r2SCAN gives an O atom (bonded to 2 In and 2 Zn; 3.97 Å from the defect) at interstitial H (charge -1; as H on metal; nearest metals Zn at 1.7 Å, In at 2.0 Å, Ga at 2.5 Å, Zn at 3.0 Å and In at 3.1 Å) in a-InGaZnO (In:Ga:Zn = 4:2:3) (remark: such values missed their lab check; a learned potential made the glass; usually not the lowest form at this charge; includes a lasting rearrangement of the glass) a quadrupole coupling C_Q of ¹⁷O of 2.38 MHz and a field-gradient asymmetry η of 0.67. HSE06 on r2SCAN geometries predicts that an O atom (bonded to 2 In and 2 Zn; 3.02 Å from the defect) at an O vacancy holding one H (charge +1; as H on metal; the missing O was bonded to 1 In and 2 Ga; nearest metals Ga at 1.7 Å, In at 2.2 Å, Ga at 2.5 Å, Zn at 3.0 Å and Ga at 3.5 Å) in amorphous InGaZnO4 of low density (5.53 g/cm³) (remark: such values missed their lab check; a learned potential made the glass) has a quadrupole coupling C_Q of ¹⁷O of -4.65 MHz. r2SCAN predicts that an O atom (bonded to 3 In and 1 Zn; 3.91 Å from the defect) at interstitial H (charge -1; as H on metal; nearest metals In at 1.9 Å, In at 2.0 Å, In at 2.2 Å, In at 3.2 Å and Zn at 3.3 Å) in amorphous indium-zinc oxide (5:1 In:Zn) (remark: such values missed their lab check; a learned potential made the glass; usually not the lowest form at this charge) has a quadrupole coupling C_Q of ¹⁷O of 5.36 MHz and a field-gradient asymmetry η of 0.15. r2SCAN predicts that an O atom (bonded to 4 In; 3.16 Å from the defect) at an O vacancy (charge +2; the missing O was bonded to 1 In and 3 Zn; nearest metals Zn at 2.2 Å, Zn at 2.6 Å, In at 2.7 Å, Zn at 2.7 Å and Zn at 3.3 Å) in a-InGaZnO (In:Ga:Zn = 3:1:1) (remark: such values missed their lab check; a learned potential made the glass) has a quadrupole coupling C_Q of ¹⁷O of -3.30 MHz and a field-gradient asymmetry η of 0.78. r2SCAN gives an O atom (of a hydroxyl; neighbours Ga at 1.91 Å (which has 5 O), In at 2.24 Å (6 O); H at 0.967 Å; 0.97 Å from the defect) at an O vacancy holding two H (charge +2; as one H on metal and a hydroxyl; the missing O was bonded to 2 In and 1 Zn; nearest metals In at 1.9 Å, Zn at 2.3 Å, In at 2.6 Å, Ga at 2.9 Å and Ga at 3.3 Å) in a-InGaZnO (In:Ga:Zn = 3:2:1) (remark: such values missed their lab check; a learned potential made the glass) a quadrupole coupling C_Q of ¹⁷O of -7.61 MHz and a field-gradient asymmetry η of 0.77. HSE06 on r2SCAN geometries predicts that an O atom (bonded to 1 In and 2 Zn at 1.87 to 2.11 Å) in a-InGaZnO (In:Ga:Zn = 1:3:6) (undefected host, quenched structure no. 2) (remark: such values missed their lab check; a learned potential made the glass) has a quadrupole coupling C_Q of ¹⁷O of 4.01 MHz. r2SCAN predicts that an O atom (bonded to 2 In and 1 Ga; 3.23 Å from the defect) at an O vacancy (charge 0; the missing O was bonded to 1 In and 2 Ga; nearest metals Ga at 1.4 Å, In at 1.7 Å, Ga at 2.9 Å, Zn at 3.3 Å and Ga at 3.4 Å) in a-InGaZnO (In:Ga:Zn = 1:2:1) (remark: such values missed their lab check; a learned potential made the glass) has a quadrupole coupling C_Q of ¹⁷O of 5.68 MHz and a field-gradient asymmetry η of 0.26. LAK on r2SCAN geometries gives an O atom (neighbours Ga at 1.80 Å (which has 4 O), Ga at 1.82 Å (3 O), In at 2.16 Å (6 O); 2.61 Å from the defect) at an O vacancy holding one H (charge +1; as H on metal; the missing O was bonded to 1 In and 2 Ga; nearest metals Ga at 1.9 Å, Ga at 1.9 Å, In at 2.7 Å, Zn at 3.4 Å and In at 3.5 Å) in a-InGaZnO (In:Ga:Zn = 1:3:2) (remark: such values missed their lab check; a learned potential made the glass) a quadrupole coupling C_Q of ¹⁷O of 4.50 MHz and a field-gradient asymmetry η of 0.54.